First-principles data

Calculations on the As_Dy defect in Dy2O3 (space group Ia-3) (Wyckoff 8a site, 6-fold coordinated by O, mean neighbour distance 2.28 Å) with r²SCAN with HSE06 band edges (remark: such peaks were too low in GaN) yield an emission maximum assuming radiative hole capture by a center of charge -2 of 2.87 eV.